DFT results

At the r²SCAN+rVV10 on r²SCAN geometries level, cleavage through a sheet of Al on Si sites in the (111) plane of Si (space group Fd-3m) (1.95 Al per nm² or 1 per 4 primitive cells of the plane, neutral cell, cut between atomic planes 2.36 Å apart) (remark: not checked against measurements) shows a change in unrelaxed cleavage energy per Al atom with respect to the pristine crystal of -0.52 eV, a maximum traction under rigid separation (estimated at the r2SCAN peak-traction opening) of 21.5 GPa and an estimated change in peak cohesive stress (σ_max − σ_max,pure)/σ_max,pure at the r2SCAN peak-traction opening of -5.4 %.
According to PBEsol on rescaled r²SCAN geometries, (111) cleavage through a layer of substitutional Al on Cu sites in Cu (space group Fm-3m, no. 225) (Al coverage 4.52 atoms nm⁻² or 1 per 4 primitive 1×1 cells, no net cell charge, cleavage through a 2.06 Å interlayer gap) (remark: not checked against measurements) has a change in unrelaxed cleavage energy per Al atom with respect to the pristine crystal of -0.22 eV, a maximum traction under rigid separation (estimated at the r2SCAN peak-traction opening) of 22.6 GPa and an estimated change in peak cohesive stress (σ_max − σ_max,pure)/σ_max,pure at the r2SCAN peak-traction opening of -4.6 %.